DFT results

We ran r2SCAN+rVV10 on amorphous Ge23Se39Te38 (remark: a learned potential made the glass) and found that its specific heat capacity in the harmonic approximation at 100 K is 0.191 J g⁻¹ K⁻¹, its specific heat capacity in the harmonic approximation at 150 K is 0.221 J g⁻¹ K⁻¹, its specific heat capacity in the harmonic approximation at 200 K is 0.236 J g⁻¹ K⁻¹, its specific heat capacity in the harmonic approximation at 250 K is 0.244 J g⁻¹ K⁻¹, its specific heat capacity in the harmonic approximation at 300 K is 0.248 J g⁻¹ K⁻¹ and its specific heat capacity in the harmonic approximation at 400 K is 0.253 J g⁻¹ K⁻¹. When amorphous Zn51Al35Ga7Mg7 oxide is calculated with r2SCAN+rVV10 (remark: a learned potential made the glass), the specific heat capacity in the harmonic approximation at 100 K is 0.243 J g⁻¹ K⁻¹, the specific heat capacity in the harmonic approximation at 150 K is 0.362 J g⁻¹ K⁻¹, the specific heat capacity in the harmonic approximation at 200 K is 0.458 J g⁻¹ K⁻¹, the specific heat capacity in the harmonic approximation at 250 K is 0.532 J g⁻¹ K⁻¹, the specific heat capacity in the harmonic approximation at 300 K is 0.588 J g⁻¹ K⁻¹ and the specific heat capacity in the harmonic approximation at 400 K is 0.662 J g⁻¹ K⁻¹. When a-Si21Te79 (at.%) is calculated with r2SCAN+rVV10 (remark: a learned potential made the glass), the specific heat capacity in the harmonic approximation at 100 K is 0.171 J g⁻¹ K⁻¹, the specific heat capacity in the harmonic approximation at 150 K is 0.195 J g⁻¹ K⁻¹, the specific heat capacity in the harmonic approximation at 200 K is 0.208 J g⁻¹ K⁻¹, the specific heat capacity in the harmonic approximation at 250 K is 0.216 J g⁻¹ K⁻¹, the specific heat capacity in the harmonic approximation at 300 K is 0.221 J g⁻¹ K⁻¹ and the specific heat capacity in the harmonic approximation at 400 K is 0.226 J g⁻¹ K⁻¹. When amorphous Ge13Sb9Te71Se7 is calculated with r2SCAN+rVV10 (remark: a learned potential made the glass), the specific heat capacity in the harmonic approximation at 100 K is 0.174 J g⁻¹ K⁻¹, the specific heat capacity in the harmonic approximation at 150 K is 0.194 J g⁻¹ K⁻¹, the specific heat capacity in the harmonic approximation at 200 K is 0.202 J g⁻¹ K⁻¹, the specific heat capacity in the harmonic approximation at 250 K is 0.206 J g⁻¹ K⁻¹, the specific heat capacity in the harmonic approximation at 300 K is 0.208 J g⁻¹ K⁻¹ and the specific heat capacity in the harmonic approximation at 400 K is 0.211 J g⁻¹ K⁻¹. When a-La0.54Hf0.46O1.37N0.24 is calculated with r2SCAN+rVV10 (remark: a learned potential made the glass), the specific heat capacity in the harmonic approximation at 500 K is 0.328 J g⁻¹ K⁻¹ and the specific heat capacity in the harmonic approximation at 600 K is 0.336 J g⁻¹ K⁻¹. We ran r2SCAN+rVV10 on a-Si92O8 (at.%, ρ = 2.261 g/cm³) (remark: a learned potential made the glass) and found that its specific heat capacity in the harmonic approximation at 100 K is 0.298 J g⁻¹ K⁻¹, its specific heat capacity in the harmonic approximation at 150 K is 0.466 J g⁻¹ K⁻¹, its specific heat capacity in the harmonic approximation at 200 K is 0.589 J g⁻¹ K⁻¹, its specific heat capacity in the harmonic approximation at 250 K is 0.673 J g⁻¹ K⁻¹, its specific heat capacity in the harmonic approximation at 300 K is 0.731 J g⁻¹ K⁻¹ and its specific heat capacity in the harmonic approximation at 400 K is 0.800 J g⁻¹ K⁻¹. We ran r2SCAN+rVV10 on a-(Ta2O5)0.31(Al2O3)0.24(HfO2)0.45 (remark: a learned potential made the glass) and found that its specific heat capacity in the harmonic approximation at 100 K is 0.131 J g⁻¹ K⁻¹, its specific heat capacity in the harmonic approximation at 150 K is 0.199 J g⁻¹ K⁻¹, its specific heat capacity in the harmonic approximation at 200 K is 0.254 J g⁻¹ K⁻¹, its specific heat capacity in the harmonic approximation at 250 K is 0.297 J g⁻¹ K⁻¹, its specific heat capacity in the harmonic approximation at 300 K is 0.330 J g⁻¹ K⁻¹ and its specific heat capacity in the harmonic approximation at 400 K is 0.374 J g⁻¹ K⁻¹. We ran r2SCAN+rVV10 on amorphous Ta83Al17 oxide (remark: a learned potential made the glass) and found that its specific heat capacity in the harmonic approximation at 500 K is 0.376 J g⁻¹ K⁻¹ and its specific heat capacity in the harmonic approximation at 600 K is 0.391 J g⁻¹ K⁻¹. When a-(Al2O3)0.681(HfO2)0.276(Ta2O5)0.043 is calculated with r2SCAN+rVV10 (remark: a learned potential made the glass), the specific heat capacity in the harmonic approximation at 500 K is 0.652 J g⁻¹ K⁻¹ and the specific heat capacity in the harmonic approximation at 600 K is 0.684 J g⁻¹ K⁻¹. When a-Si48Se52 (at.%) is calculated with r2SCAN+rVV10 (remark: a learned potential made the glass), the specific heat capacity in the harmonic approximation at 500 K is 0.433 J g⁻¹ K⁻¹ and the specific heat capacity in the harmonic approximation at 600 K is 0.440 J g⁻¹ K⁻¹. We ran r2SCAN+rVV10 on a-ZrO2–SiO2–TiO2–HfO2 (33 mol% ZrO2, 31 mol% SiO2, 19 mol% TiO2, 17 mol% HfO2) (remark: a learned potential made the glass) and found that its specific heat capacity in the harmonic approximation at 100 K is 0.178 J g⁻¹ K⁻¹, its specific heat capacity in the harmonic approximation at 150 K is 0.280 J g⁻¹ K⁻¹, its specific heat capacity in the harmonic approximation at 200 K is 0.361 J g⁻¹ K⁻¹, its specific heat capacity in the harmonic approximation at 250 K is 0.424 J g⁻¹ K⁻¹, its specific heat capacity in the harmonic approximation at 300 K is 0.473 J g⁻¹ K⁻¹ and its specific heat capacity in the harmonic approximation at 400 K is 0.539 J g⁻¹ K⁻¹. When a-(Al2O3)0.515(MgO)0.485 is calculated with r2SCAN+rVV10 (remark: a learned potential made the glass), the specific heat capacity in the harmonic approximation at 500 K is 1.04 J g⁻¹ K⁻¹ and the specific heat capacity in the harmonic approximation at 600 K is 1.09 J g⁻¹ K⁻¹. When amorphous Al40Hf38La22 oxide is calculated with r2SCAN+rVV10 (remark: a learned potential made the glass), the specific heat capacity in the harmonic approximation at 100 K is 0.145 J g⁻¹ K⁻¹, the specific heat capacity in the harmonic approximation at 150 K is 0.220 J g⁻¹ K⁻¹, the specific heat capacity in the harmonic approximation at 200 K is 0.280 J g⁻¹ K⁻¹, the specific heat capacity in the harmonic approximation at 250 K is 0.327 J g⁻¹ K⁻¹, the specific heat capacity in the harmonic approximation at 300 K is 0.362 J g⁻¹ K⁻¹ and the specific heat capacity in the harmonic approximation at 400 K is 0.407 J g⁻¹ K⁻¹. When a-(TiO2)0.743(Nb2O5)0.047(TeO2)0.209 is calculated with r2SCAN+rVV10 (remark: a learned potential made the glass), the specific heat capacity in the harmonic approximation at 500 K is 0.666 J g⁻¹ K⁻¹ and the specific heat capacity in the harmonic approximation at 600 K is 0.690 J g⁻¹ K⁻¹. We ran r2SCAN+rVV10 on amorphous B44Si34C22 at 2.098 g/cm³ (remark: a learned potential made the glass; the alloy has partly unmixed) and found that its specific heat capacity in the harmonic approximation at 500 K is 1.20 J g⁻¹ K⁻¹ and its specific heat capacity in the harmonic approximation at 600 K is 1.27 J g⁻¹ K⁻¹. When amorphous Ni65Ti35 is calculated with r2SCAN meta-GGA (remark: a learned potential made the glass; some cells are partly ordered), the specific heat capacity in the harmonic approximation at 100 K is 0.255 J g⁻¹ K⁻¹, the specific heat capacity in the harmonic approximation at 150 K is 0.341 J g⁻¹ K⁻¹, the specific heat capacity in the harmonic approximation at 200 K is 0.384 J g⁻¹ K⁻¹, the specific heat capacity in the harmonic approximation at 250 K is 0.407 J g⁻¹ K⁻¹, the specific heat capacity in the harmonic approximation at 300 K is 0.420 J g⁻¹ K⁻¹ and the specific heat capacity in the harmonic approximation at 400 K is 0.435 J g⁻¹ K⁻¹. We ran r2SCAN+rVV10 on a-Al0.45Y0.24Si0.19Hf0.12O1.22N0.29 (remark: a learned potential made the glass) and found that its specific heat capacity in the harmonic approximation at 100 K is 0.180 J g⁻¹ K⁻¹, its specific heat capacity in the harmonic approximation at 150 K is 0.287 J g⁻¹ K⁻¹, its specific heat capacity in the harmonic approximation at 200 K is 0.377 J g⁻¹ K⁻¹, its specific heat capacity in the harmonic approximation at 250 K is 0.449 J g⁻¹ K⁻¹, its specific heat capacity in the harmonic approximation at 300 K is 0.505 J g⁻¹ K⁻¹ and its specific heat capacity in the harmonic approximation at 400 K is 0.583 J g⁻¹ K⁻¹. When amorphous Si62Al31B7 oxide is calculated with r2SCAN+rVV10 (remark: a learned potential made the glass), the specific heat capacity in the harmonic approximation at 500 K is 0.994 J g⁻¹ K⁻¹ and the specific heat capacity in the harmonic approximation at 600 K is 1.06 J g⁻¹ K⁻¹. We ran r2SCAN meta-GGA on amorphous Fe61B20Hf19 (remark: a learned potential made the glass) and found that its specific heat capacity in the harmonic approximation at 100 K is 0.174 J g⁻¹ K⁻¹, its specific heat capacity in the harmonic approximation at 150 K is 0.235 J g⁻¹ K⁻¹, its specific heat capacity in the harmonic approximation at 200 K is 0.272 J g⁻¹ K⁻¹, its specific heat capacity in the harmonic approximation at 250 K is 0.295 J g⁻¹ K⁻¹, its specific heat capacity in the harmonic approximation at 300 K is 0.310 J g⁻¹ K⁻¹ and its specific heat capacity in the harmonic approximation at 400 K is 0.328 J g⁻¹ K⁻¹. When Fe74Hf11B15 metallic glass (at.%) is calculated with r2SCAN meta-GGA (remark: a learned potential made the glass), the specific heat capacity in the harmonic approximation at 100 K is 0.195 J g⁻¹ K⁻¹, the specific heat capacity in the harmonic approximation at 150 K is 0.267 J g⁻¹ K⁻¹, the specific heat capacity in the harmonic approximation at 200 K is 0.308 J g⁻¹ K⁻¹, the specific heat capacity in the harmonic approximation at 250 K is 0.333 J g⁻¹ K⁻¹, the specific heat capacity in the harmonic approximation at 300 K is 0.348 J g⁻¹ K⁻¹ and the specific heat capacity in the harmonic approximation at 400 K is 0.367 J g⁻¹ K⁻¹. We ran r2SCAN meta-GGA on Co63Nb20Ta10Fe7 metallic glass (at.%) (remark: a learned potential made the glass; some cells are partly ordered) and found that its specific heat capacity in the harmonic approximation at 100 K is 0.192 J g⁻¹ K⁻¹, its specific heat capacity in the harmonic approximation at 150 K is 0.249 J g⁻¹ K⁻¹, its specific heat capacity in the harmonic approximation at 200 K is 0.276 J g⁻¹ K⁻¹, its specific heat capacity in the harmonic approximation at 250 K is 0.291 J g⁻¹ K⁻¹, its specific heat capacity in the harmonic approximation at 300 K is 0.299 J g⁻¹ K⁻¹ and its specific heat capacity in the harmonic approximation at 400 K is 0.308 J g⁻¹ K⁻¹. When a-Si0.86B0.14O0.29N1.09 is calculated with r2SCAN+rVV10 (remark: a learned potential made the glass), the specific heat capacity in the harmonic approximation at 100 K is 0.171 J g⁻¹ K⁻¹, the specific heat capacity in the harmonic approximation at 150 K is 0.323 J g⁻¹ K⁻¹, the specific heat capacity in the harmonic approximation at 200 K is 0.467 J g⁻¹ K⁻¹, the specific heat capacity in the harmonic approximation at 250 K is 0.595 J g⁻¹ K⁻¹, the specific heat capacity in the harmonic approximation at 300 K is 0.704 J g⁻¹ K⁻¹ and the specific heat capacity in the harmonic approximation at 400 K is 0.873 J g⁻¹ K⁻¹. We ran r2SCAN+rVV10 on a-Ge42P8Te19Se31 (at.%) (remark: a learned potential made the glass) and found that its specific heat capacity in the harmonic approximation at 100 K is 0.213 J g⁻¹ K⁻¹, its specific heat capacity in the harmonic approximation at 150 K is 0.253 J g⁻¹ K⁻¹, its specific heat capacity in the harmonic approximation at 200 K is 0.273 J g⁻¹ K⁻¹, its specific heat capacity in the harmonic approximation at 250 K is 0.283 J g⁻¹ K⁻¹, its specific heat capacity in the harmonic approximation at 300 K is 0.290 J g⁻¹ K⁻¹ and its specific heat capacity in the harmonic approximation at 400 K is 0.296 J g⁻¹ K⁻¹. When amorphous Sn40Zn36In24 oxide is calculated with r2SCAN+rVV10 (remark: a learned potential made the glass), the specific heat capacity in the harmonic approximation at 500 K is 0.463 J g⁻¹ K⁻¹ and the specific heat capacity in the harmonic approximation at 600 K is 0.476 J g⁻¹ K⁻¹. When amorphous Sb40Ge24Se36 is calculated with r2SCAN+rVV10 (remark: a learned potential made the glass), the specific heat capacity in the harmonic approximation at 100 K is 0.197 J g⁻¹ K⁻¹, the specific heat capacity in the harmonic approximation at 150 K is 0.228 J g⁻¹ K⁻¹, the specific heat capacity in the harmonic approximation at 200 K is 0.242 J g⁻¹ K⁻¹, the specific heat capacity in the harmonic approximation at 250 K is 0.249 J g⁻¹ K⁻¹, the specific heat capacity in the harmonic approximation at 300 K is 0.253 J g⁻¹ K⁻¹ and the specific heat capacity in the harmonic approximation at 400 K is 0.258 J g⁻¹ K⁻¹. When a-Si44Te56 (at.%) is calculated with r2SCAN+rVV10 (remark: a learned potential made the glass), the specific heat capacity in the harmonic approximation at 100 K is 0.179 J g⁻¹ K⁻¹, the specific heat capacity in the harmonic approximation at 150 K is 0.218 J g⁻¹ K⁻¹, the specific heat capacity in the harmonic approximation at 200 K is 0.243 J g⁻¹ K⁻¹, the specific heat capacity in the harmonic approximation at 250 K is 0.259 J g⁻¹ K⁻¹, the specific heat capacity in the harmonic approximation at 300 K is 0.269 J g⁻¹ K⁻¹ and the specific heat capacity in the harmonic approximation at 400 K is 0.281 J g⁻¹ K⁻¹. When a-Ge44Sb24Se32 (at.%) is calculated with r2SCAN+rVV10 (remark: a learned potential made the glass), the specific heat capacity in the harmonic approximation at 500 K is 0.284 J g⁻¹ K⁻¹ and the specific heat capacity in the harmonic approximation at 600 K is 0.285 J g⁻¹ K⁻¹. When a-(Al2O3)0.307(HfO2)0.261(ZrO2)0.248(SiO2)0.183 is calculated with r2SCAN+rVV10 (remark: a learned potential made the glass), the specific heat capacity in the harmonic approximation at 500 K is 0.600 J g⁻¹ K⁻¹ and the specific heat capacity in the harmonic approximation at 600 K is 0.628 J g⁻¹ K⁻¹. When amorphous Fe69Ta16C10B5 is calculated with r2SCAN meta-GGA (remark: a learned potential made the glass), the specific heat capacity in the harmonic approximation at 100 K is 0.180 J g⁻¹ K⁻¹, the specific heat capacity in the harmonic approximation at 150 K is 0.246 J g⁻¹ K⁻¹, the specific heat capacity in the harmonic approximation at 200 K is 0.283 J g⁻¹ K⁻¹, the specific heat capacity in the harmonic approximation at 250 K is 0.306 J g⁻¹ K⁻¹, the specific heat capacity in the harmonic approximation at 300 K is 0.321 J g⁻¹ K⁻¹ and the specific heat capacity in the harmonic approximation at 400 K is 0.338 J g⁻¹ K⁻¹. When a-Ge25Sb9Te5Se61 (at.%) is calculated with r2SCAN+rVV10 (remark: a learned potential made the glass), the specific heat capacity in the harmonic approximation at 500 K is 0.292 J g⁻¹ K⁻¹ and the specific heat capacity in the harmonic approximation at 600 K is 0.294 J g⁻¹ K⁻¹. When a-Si43N27C21H9 (ρ = 2.811 g/cm³) is calculated with r2SCAN+rVV10 (remark: a learned potential made the glass), the specific heat capacity in the harmonic approximation at 100 K is 0.159 J g⁻¹ K⁻¹, the specific heat capacity in the harmonic approximation at 150 K is 0.323 J g⁻¹ K⁻¹, the specific heat capacity in the harmonic approximation at 200 K is 0.481 J g⁻¹ K⁻¹, the specific heat capacity in the harmonic approximation at 250 K is 0.621 J g⁻¹ K⁻¹, the specific heat capacity in the harmonic approximation at 300 K is 0.739 J g⁻¹ K⁻¹ and the specific heat capacity in the harmonic approximation at 400 K is 0.913 J g⁻¹ K⁻¹. When a-Ge24Te44Se32 (at.%) is calculated with r2SCAN+rVV10 (remark: a learned potential made the glass), the specific heat capacity in the harmonic approximation at 500 K is 0.249 J g⁻¹ K⁻¹ and the specific heat capacity in the harmonic approximation at 600 K is 0.250 J g⁻¹ K⁻¹.